Formula & Space group & Theory & Correction by AFQMC to the cohesive energy [eV per atom] \\
\hline
AlZn2AgTe4 & I-42m, #121 & AFQMC on cohesion (against r2SCAN+rVV10) & -0.15 \\
thortveitite-type scandium pyrosilicate & - & AFQMC on cohesion (against r2SCAN) & -0.01 \\